Calculated properties

MACE-MPA-0 (machine-learned potential) predicts that La4PTe2O (P2/m) has a cell volume per atom of 27.6 Å³ per atom.
MACE-MPA-0 (machine-learned potential) predicts that O8TaTi3 (R-3, no. 148) has a cell volume per atom of 10.1 Å³ per atom.
GGA-PBEsol predicts that Rb2K2Zn2SnSi (Amm2) has a cell volume per atom of 33.9 Å³ per atom.
SOGGA gives Rb2Sb2Si (Ibam, no. 72) (+1% biaxial strain in the (010) plane) a cell volume per atom of 38.4 Å³ per atom.
PET-OMat-S (machine-learned potential) gives HfNb2P (Cmcm, no. 63) (+4.5% biaxial strain in the (001) plane) a cell volume per atom of 18.5 Å³ per atom.
SevenNet-0 (machine-learned potential) gives Cu8Ta (I4/mmm, no. 139) a cell volume per atom of 12.5 Å³ per atom.
MACE-MPA-0 (machine-learned potential) gives CdGa2La2Zn (P-3m1, no. 164) a cell volume per atom of 24.2 Å³ per atom.
DFT-LDA gives MnNi6Zn (P4/mmm, no. 123) a cell volume per atom of 10.4 Å³ per atom.
HSE06 hybrid DFT gives Ba2Cd2Cu2Te5 (P1, no. 1) (at 1 GPa) a cell volume per atom of 31.2 Å³ per atom.
GGA-PBEsol gives PdPtSi4V6 (Pm, no. 6) (-1% uniaxial strain along [010]) a cell volume per atom of 13.1 Å³ per atom.
GGA-PBEsol predicts that FePtPdNi (I-4m2) has a cell volume per atom of 13.0 Å³ per atom.
PET-MAD-S 1.6 (machine-learned potential) gives C3Cr2Lu2 (C2/m, no. 12) a cell volume per atom of 12.5 Å³ per atom.
r2SCAN meta-GGA predicts that F6FeK (R-3, no. 148) has a cell volume per atom of 13.4 Å³ per atom.
MACE-MPA-0 (machine-learned potential) gives AlCo6Ge5 (Cmmm, no. 65) a cell volume per atom of 11.8 Å³ per atom.
SevenNet-l3i5 (machine-learned potential) gives Ag3Rh3Ru2 (Pmm2, no. 25) a cell volume per atom of 15.4 Å³ per atom.
HSE06 hybrid DFT predicts that AsCa2O6Sc (Fm-3m, no. 225) has a cell volume per atom of 11.4 Å³ per atom.
rVV10 predicts that BrCrSe (C2/m, no. 12) has a cell volume per atom of 23.7 Å³ per atom.
GGA-PBEsol predicts that Hg3Mg2Te7Zn2 (R3m, no. 160) (-1.5% biaxial strain in the (10-10) plane) has a cell volume per atom of 31.8 Å³ per atom.
r2SCAN+D3(BJ) gives C16H12Te2 (P21, no. 4) a cell volume per atom of 11.8 Å³ per atom.
r2SCAN meta-GGA gives Hg3Mg4S6Se (R3m, no. 160) a cell volume per atom of 24.6 Å³ per atom.
HSE06 hybrid DFT predicts that Al8W (I4/mmm, no. 139) (+2% biaxial strain in the (001) plane) has a cell volume per atom of 16.1 Å³ per atom.
SCAN+rVV10 gives InPd (C2/m, no. 12) a cell volume per atom of 18.3 Å³ per atom.
rev-vdW-DF2 gives AgF6GaSn (P3, no. 143) (+1.5% biaxial strain in the (0001) plane) a cell volume per atom of 14.0 Å³ per atom.
r2SCAN meta-GGA predicts that Ir2NSb3 (P21, no. 4) has a cell volume per atom of 20.9 Å³ per atom.